AlN (Fm-3m)
functional: r2SCAN meta-GGA
volumetric mass density: 4.114 g/cm^3
nearest-neighbor distance averaged over all atoms: 2.022 Å
unit-cell parameter a: 4.045 Å
minimum Al–neighbor distance d_min: 2.022 Å
experiment: a = 4.05 Å (rock-salt); AlN (P63mc): density 3.3 g/cm³ (ceramic, 99% purity)

α-CsCl, +1.5% biaxial strain in the (001) plane
functional: DFT (PBE)
volumetric mass density: 3.663 g/cm^3
nearest-neighbor distance averaged over all atoms: 3.674 Å
shortest Cl nearest-neighbour distance: 3.674 Å
distance from chlorine to the furthest atom in its first coordination sphere: 3.674 Å
εzz (z normal to the (001) plane): -0.454 %
experiment: unstrained CsCl (Pm-3m): density 3.995 g/cm³ (single crystal)

FePd3 (P4/mmm)
functional: DFT (PBEsol)
remark: not the ground state
volumetric mass density: 11.21 g/cm^3
nearest-neighbor distance averaged over all atoms: 2.632 Å
unit-cell parameter a: 2.708 Å
lattice parameter c: 7.582 Å
average distance from the Pd site to its 12 nearest neighbors: 2.719 Å

MoW2N3 (No. 38)
functional: r2SCAN meta-GGA
volumetric mass density: 13.67 g/cm^3
nearest-neighbor distance averaged over all atoms: 2.168 Å